When the reaction Ru(dmbd)(CO)3* → Ru(CO)3* + dmbd* on Ru(10-11) (dmbd: 2,3-dimethylbutadiene) is calculated with rev-vdW-DF2 (remark: this method puts whole depositions too far uphill; a ligand is bound by another atom than usual), the ΔEr (each adsorbed species calculated separately) is -0.37 eV.